Calculated properties

orthorhombic CaLaCuSeS2 in Cmcm, #63 by r2SCAN shifted to the HSE06 gap => a-axis refractive index at 589 nm 2.68, refractive index along the b axis at 589 nm 2.61, index of refraction for c-polarized light (589 nm) 2.68
monoclinic RbCrP2Se5S2 in C2, #5 by r2SCAN+rVV10 shifted to the HSE06 gap => refractive index at 589 nm nearly normal to the ab plane 2.52, refractive index along the b axis at 589 nm 2.71, refractive index n at 3° from [100] (λ = 589 nm) 2.87
CeNiV2O8 in P-3m1 by r2SCAN+U shifted to the HSE06 gap => refractive index at 589 nm (E ⊥ c) 2.15, index of refraction for c-polarized light (589 nm) 2.30
monoclinic NaLiP2O6 in C2/c, #15 by r2SCAN shifted to the HSE06 gap => n (λ = 589 nm, E at 9° to c) 1.55, refractive index along the b axis at 589 nm 1.57, refractive index at 589 nm nearly normal to the bc plane 1.58
monoclinic V3O4F2 in P2_1, #4 by r2SCAN+U shifted to the HSE06 gap => n (λ = 589 nm, E at 22° to c) 2.54, refractive index along the b axis at 589 nm 2.86, refractive index n at 25° from [100] (λ = 589 nm) 3.23
CsNiPS4 in I4/mcm by r2SCAN+rVV10 shifted to the HSE06 gap => refractive index at 589 nm (E ⊥ c) 1.88, index of refraction for c-polarized light (589 nm) 2.26
triclinic C14H12N4O5 in P-1, #2 by r2SCAN+rVV10 shifted to the HSE06 gap => refractive index n at 16° from [100] (λ = 589 nm) 1.55, index of refraction at 589 nm for light polarized almost perpendicular to the ac-plane 2.33, n (λ = 589 nm, E at 25° to c) 3.15
triclinic Cs3Pu2Cl8 in P-1, #2 by r2SCAN+rVV10 shifted to the HSE06 gap => refractive index n at 41° from [100] (λ = 589 nm) 1.64, index of refraction at 589 nm along a principal axis tilted 43° from b 1.81, n (λ = 589 nm, E at 44° to c) 1.83
monoclinic C2H5CuO4P in P2_1/c, #14 by r2SCAN+rVV10 shifted to the HSE06 gap => n(589 nm, E ⊥ ab) 1.59, refractive index along the b axis at 589 nm 1.66, a-axis refractive index at 589 nm 1.70
wurtz-kesterite Li2ZnSnS4 by r2SCAN shifted to the HSE06 gap => n(589 nm, E ⊥ ab) 2.25, refractive index along the b axis at 589 nm 2.28, a-axis refractive index at 589 nm 2.28
monoclinic Na2TbScSe4 in P2/m, #10 by r2SCAN shifted to the HSE06 gap => n(589 nm, E ⊥ ab) 2.45, refractive index along the b axis at 589 nm 2.70, a-axis refractive index at 589 nm 2.71
tetragonal Mg14CdZnO16 in P4/mmm, #123 by r2SCAN shifted to the HSE06 gap => refractive index at 589 nm (E ⊥ c) 1.76, index of refraction for c-polarized light (589 nm) 1.77